V4N3, thin (100)-oriented layer, about 8 Å thick, with niobium in place of the outermost vanadium; DFT-PBEsol; mean distance to the closest neighbouring atom: 2.004 Å; distance between the outermost atomic planes: 7.572 Å; distance from a substituted site to the nearest host atom in the film: 2.019 Å
Mg2Y3 (101) surface in P4/mmm, thickness t = 10.9 Å; DFT-r2SCAN; mean distance to the closest neighbouring atom: 3.301 Å; film thickness t from the outermost nuclear positions: 10.28 Å; smallest interatomic separation: 3.239 Å